19H-carborundum by DFT (r2SCAN) => conduction-band effective mass 0.41 m0; vs experimental value: SiC (phase not stated): electron mass 0.6 m_e (mean value)
Cd₂Al₃GaS₈ in C2, #5, +3% biaxial strain parallel to (010) by DFT (r2SCAN) => conduction-band effective mass 0.26 m0
ordered Mg₀.₅Cd₀.₅S in R3m, #160, +2% biaxial strain parallel to (0001) by DFT (r2SCAN) => conduction-band effective mass 0.21 m0
Mg₂BeZnTe₄ in R3m, #160 by DFT (LDA) => conduction-band effective mass 0.14 m0
ZnHfP2 in R3m by DFT-PBE => conduction-band effective mass 0.86 m0
Al₅C₃N in P6₃/mmc, #194, [0001] axis strained uniaxially by -1% by MS2 => conduction-band effective mass 0.35 m0
demicheleite-(Br) (bismuth thiobromide) by DFT (LDA) => conduction-band effective mass 0.37 m0
alpha-anhydrous magnesium sulfate, -1.5% biaxial strain parallel to (001) by LAK => conduction-band effective mass 0.48 m0